Calculated properties

- clean (110)-oriented AlAs surface, neutral Ge atom on Al's site, surface cell area 1.36 nm²: r2SCAN+rVV10 average germanium–host bond length in the first atomic layer of the surface 2.46 angstrom, mean Ge–host bond length with Ge one atomic layer below the topmost layer 2.46 angstrom, bond length averaged over all bonds from a third-atomic-layer Ge atom to the host lattice 2.47 angstrom, average Ge bond length to host neighbours, 4th atomic layer 2.46 angstrom, mean Ge-host bond distance (Ge in the 6th atomic layer) 2.53 angstrom